{"formula": "neighborite (sodium magnesium trifluoride)", "xc": "r²SCAN", "magnetic moment [μB per atom]": 0.00}
{"formula": "tetragonal lithium metathioborate (LiBS2)", "sg": "I-42d, tetragonal", "xc": "GGA-PBEsol", "magnetic moment [μB per atom]": 0.00}
{"formula": "monoclinic Ag2Pd4MgPr2", "sg": "C2/m, monoclinic", "xc": "r²SCAN", "remark": "4f moments left out", "magnetic moment [μB per atom]": 0.00}
{"formula": "K2PtAs2", "sg": "Cmcm", "xc": "r2SCAN+rVV10", "magnetic moment [μB per atom]": 0.00}
{"formula": "CdCl2-type magnesium dichloride", "xc": "optB86b-vdW", "magnetic moment [μB per atom]": 0.00}
{"formula": "trigonal Ti4La4CaO15", "sg": "P-3c1, trigonal", "xc": "r²SCAN", "magnetic moment [μB per atom]": 0.00}
{"formula": "rhombohedral CdRb4Sb2", "sg": "R-3m, rhombohedral", "xc": "r2SCAN+rVV10", "magnetic moment [μB per atom]": 0.00}
{"formula": "trigonal GeSbAsO6", "sg": "P312, trigonal", "xc": "HSE", "magnetic moment [μB per atom]": 0.00}